{"formula": "Al4AsBi3", "sg": "P-43m", "xc": "HSE06 hybrid DFT", "remark": "without LO-TO splitting", "top zone-centre optical mode [1/cm]": 340}
{"formula": "Cu3AsS4", "sg": "P-43m", "case": "-1% uniaxial strain along [110]", "xc": "r2SCAN meta-GGA", "density ρ [g cm⁻³]": 4.513, "average nearest-neighbor distance [Å]": 2.269, "shortest bond length from As to its first coordination sphere [Å]": 2.290, "maximum distance from As to its first-shell neighbors [Å]": 2.299, "mean transverse strain ε_trans [%]": 0.316, "observed": "unstrained Cu3AsS4 (enargite, Pmn21): density = 4.45 g/cm³ (natural mineral)"}